Calculated properties

compound & case & theory & remark & stable charge with the Fermi level at the VBM of β-Ga2O3 [e] & stable charge with the Fermi level at the CBM of β-Ga2O3 [e] \\
\hline
interstitial H near the amorphous SiO$_2$/β-Ga$_2$O$_3$($\bar{2}$01) interface & 5.9 Å deep in the amorphous SiO$_2$ measured from interface #2, number of bonds: 1 to O for charge +1 e, 1 to Si for charge -1 e & DFT (r2SCAN) & one site in one model; shallow levels aren't counted; includes a wider rearrangement of the stack; its depth differs with its charge & 1 & -1 \\